{"compound": "Bi₃AsS₃", "space_group": "P2₁/m, monoclinic", "method": "r²SCAN+rVV10", "E_f [eV per atom]": -0.3}
{"compound": "LaTiTaO6", "space_group": "C2", "method": "r2SCAN meta-GGA", "phonon frequency ω of the mode with the highest Raman intensity [cm⁻¹]": 625, "area percentage of the strongest Raman peak": 10, "Raman efficiency dS/dΩ of the most intense line [×10⁻⁹ per cm per sr]": 120, "differential Raman cross section per unit volume summed over all lines [×10⁻⁹ per cm per sr]": 1100, "average ion-clamped dielectric constant": 4.59}
{"compound": "high-temperature monoclinic bismuth phosphate", "method": "r2SCAN meta-GGA", "total (electronic + ionic) dielectric constant": 22}
{"compound": "Mn2FeF6", "space_group": "P42/mnm", "method": "r²SCAN+U", "single-axis rms displacement u_rms (Mn, 0 K) [angstrom]": 0.045, "single-axis rms displacement u_rms (Fe, 0 K) [angstrom]": 0.044, "single-axis rms displacement u_rms (F, 0 K) [angstrom]": 0.067}